{"formula": "monoclinic (P21/c) ZrO2 with C on 3.12% of the anion sites and compensating vacancies on 3.12% of the O sites", "case": "stress-free, Zr32C2O60 cell", "xc": "r²SCAN+rVV10", "average Born effective charge of Zr [e]": 5.22, "average Born effective charge of O [e]": -2.67, "average Born effective charge of C [e]": -3.54}